Calculated properties

formula & symmetry & system & method & remark & activation energy for migration along [001] neglecting zero-point energy [eV] & diffusion barrier along [001] with r2SCAN zero-point correction [eV] \\
\hline
Ti$_5$Si$_3$ & P6$_3$/mcm, #193 & N diffusing interstitially & RPBE on rescaled r2SCAN geometries & not checked against measurements & 2.83 & 2.82 \\